Calculated properties

Calculations on ordered Hf₀.₂₅Ti₀.₇₅Sn₂O₄ in C222, #21 with r2SCAN meta-GGA yield a magnetization M of 0.0 μB/atom. With HSE06 hybrid DFT, we obtain for SrI₂ in P4₂/mnm, #136 a magnetization M of 0.0 μB/atom. Calculations on Ta3Ag in C2/m with DFT (PBEsol) yield a magnetization M of 0.0 μB/atom. Calculations on Ti₃TaC₃N in Pm-3m, #221 with r2SCAN meta-GGA yield a magnetization M of 0.0 μB/atom. Calculations on Cs₂S₂ in Pbam, #55 with r2SCAN+rVV10 yield a magnetization M of 0.0 μB/atom. With r2SCAN meta-GGA, we obtain for NaHf₄GaPb₂N₂ in P6₃/mmc, #194 a magnetization M of 0.0 μB/atom. With SCAN, we obtain for NiAs-type MgTe in P63/mmc a magnetization M of 0.0 μB/atom. With HSE06 hybrid DFT, we obtain for ZnSn(BO₃)₂ in R-3, #148 a magnetization M of 0.0 μB/atom.